First-principles data

Nb3MoSe8 (space group Pmm2), -1.5% biaxial strain in the (010) plane / rev-vdW-DF2 / lattice constant a: 3.365 Å / lattice constant b: 12.94 Å / lattice constant c: 5.834 Å / density: 6.578 g/cm³ / mean distance to the nearest neighbour: 2.576 Å / shortest distance from Mo to its first shell of neighbours: 2.553 Å
K2 Li1 O6 Os2 (space group R-3) / DFT-PBE / volume: 14.2 Å³ per atom
Al3P2Sb (space group P3m1) / DFT-PBE / lowest optical phonon at the zone centre (negative if imaginary): 62.54 cm⁻¹
Cu7 Ni1 (space group C2/m) / DFT-PBEsol / energy of formation: 0.00 eV per atom
Mg3 Tm1 (space group Pm-3m) / DFT-PBEsol / lattice constant a: 4.663 Å / density: 3.961 g/cm³ / mean distance to the nearest neighbour: 3.297 Å
Al3 Au1 Hf2 (space group R-3m), -1.2% biaxial strain in the (11-20) plane / MACE-MPA-0 (machine-learned potential) / volume: 17.2 Å³ per atom
2H-gallium arsenide, -0.8% uniaxial strain along [1-100] / Tersoff (force field) / lowest optical phonon at the zone centre (negative if imaginary): 94.56 cm⁻¹
Ba2 Nb1 O6 Zr1 (space group P4/mmm) / DFT-PBEsol / energy of formation: -3.17 eV per atom
austenite (iron) / DFT-PBE (remark: not the ground state) / bulk modulus: 213 GPa [observed: bulk modulus 127 GPa (fcc, zero-pressure value from linear pressure fit, synchrotron X-ray diffraction)]
S2 Ta1 Te2 W1 (space group P-6m2) / rev-vdW-DF2 / density of states within about 0.2 eV of the Fermi level: 0.613 states/eV per atom
Cd4S2SeTe (space group P3m1) / DFT-PBE / volume: 29.4 Å³ per atom
Ge1 Nb1 O4 (space group Cmmm) / DFT (r2SCAN) / calculated band gap: 0.00 eV
Al1 As1 B1 N1 (space group P-6m2) / PBEsol0 (remark: doubtful: the run may have ended in a false, metastable or unconverged electronic or spin state) / calculated band gap: 0.00 eV
Ge3 Sn1 (space group R3m), -1.5% uniaxial strain along [11-20] / MACE-MPA-0 (machine-learned potential) / volume: 26.0 Å³ per atom
Ge1 S2 Sn1 (space group P4/mmm) / DFT (r2SCAN) / density: 4.780 g/cm³ / mean distance to the nearest neighbour: 2.808 Å / lattice constant a: 3.975 Å / lattice constant c: 5.616 Å / mean distance from the S site to its 6 nearest neighbours: 2.810 Å
GeSiC2 (space group P-6m2), at 2 GPa / rev-vdW-DF2 / change in volume: -5.854 %
Li4Br3Cl (space group Pm-3m), +1.12% shear strain between [001] and [110] / DFT-PBEsol / mean electron mass: 0.37 electron masses
Hf3 N8 Si3 (space group R3) / SevenNet-l3i5 (machine-learned potential) / bulk modulus: 157 GPa
Re2 S5 Se5 W3 (space group Cm) / PBE+D3(BJ) / mean distance from the Re site to its 6 nearest neighbours: 2.439 Å
germanium difluoride (space group Fm-3m) / rev-vdW-DF2 / energy of formation: -2.03 eV per atom [observed: GeF2 (P212121): formation enthalpy -157.35 kcal/mol (298 K)]
Cu6 Ir3 Pt1 (space group P-6m2) / AM05 / density of states within about 0.2 eV of the Fermi level: 0.940 states/eV per atom
HfO2 (space group P42/nmc), +4.5% shear strain between [001] and [100] / PW91 / energy relative to the unstrained cell: 1.091 meV/atom / shear stress: 0.635 GPa
Ta1 Te4 W1 (space group P-6m2) / rev-vdW-DF2 / volume: 26.5 Å³ per atom
Ga1 Mg3 O6 Sc1 (space group R3m) / mBJ / mean electron mass: 0.67 electron masses